Simulation summary

Formula & Space group & Case & Functional & Atomic volume [A^3/atom] \\
\hline
ScNb$_{2}$Mo & Immm, no. 71 & - & PET-MAD-S 1.6 (machine-learned potential) & 18.5 \\
In$_{2}$Ga$_{3}$NAs$_{4}$ & R3m, no. 160 & +2% equibiaxial strain in (0001) & DFT-PBEsol & 22.8 \\